reaction Ru(C2H5)Cp(CO)2* → RuCp(CO)2* + C2H5* on Ru(10-11) | rev-vdW-DF2 (remark: further bonds break past the saddle) | breaking Ru-C bond distance at the TS 2.99 angstrom | rigid-slab imaginary frequency at the first-order saddle point, given as a positive number 187 cm^-1 | net adsorbate charge at the transition state from Bader analysis -0.95 e | ZPE difference between transition state and initial state -0.12 eV